DFT results

rev-vdW-DF2 run on a bilayer of α-In2Se3-type In2S3 (fourfold side down) on α-In2Se3-type In2S3 (fourfold side up) in AcBbA BcCaB stacking, sites lettered from the bottom, anions in capitals, doped by two symmetric gates, carriers at 300 K, atoms held fixed (remark: not checked against measurements) finished: share of the conduction electrons in layer 1 from the bottom at n_2D = 0.3×10¹³ cm⁻² = 0.48, share of the conduction electrons in layer 2 from the bottom at n_2D = 0.3×10¹³ cm⁻² = 0.52, share of the conduction electrons in layer 1 from the bottom at n_2D = 1×10¹³ cm⁻² = 0.48, share of the conduction electrons in layer 2 from the bottom at n_2D = 1×10¹³ cm⁻² = 0.52, share of the conduction electrons in layer 1 from the bottom at n_2D = 3×10¹³ cm⁻² = 0.48, share of the conduction electrons in layer 2 from the bottom at n_2D = 3×10¹³ cm⁻² = 0.52
optB88-vdW//r²SCAN+rVV10 run on amorphous SiO2 film surface with an areal OH density of 4.1/nm², reaction O-H* + Mo(NtBu)2(NMe2)2 → O-Mo(NtBu)2(NMe2)* + HNMe2 (Mo(NtBu)2(NMe2)2 = bis(tert-butylimido)bis(dimethylamido)molybdenum) at a full inhibitor layer of butylphosphonic acid (bound by BuPO3H2 + OH* → PC4H10O3* + H2O; 3.4 per nm²), less one molecule per cell,, 1.45 nm² surface unit cell (remark: not checked against measurements; one patch of a glass that a learned potential made; the slab has a lower form) finished: reaction energy from the separated reactants to the adsorbed products = -0.74 eV, ΔE, separated reactants → separated products = 0.54 eV